Simulation summary

Q: What does PBEsol ΔSCF on r²SCAN+rVV10 geometries give for a surface Ga atom (bonded to 4 O, and to C of the adsorbate; 0.9 Å below the adsorbate-free surface's top heavy atom) beside intact adsorbed MgCp2 on clean a-InGaZnO4 slab (coverage 0.86 per nm²) (remark: its lab check passed, but had no case like this; one small patch, and a learned potential made the glass; partly dissociated, with a bond stretched by over 18%; its calibration, in a metal, may not carry over; at best metastable, as a reacted form is lower)?
A: The core-level Ga 2p3/2 binding energy (from the vacuum level of the adsorbate-free surface, calibrated to one measured line) is 1122.62 eV.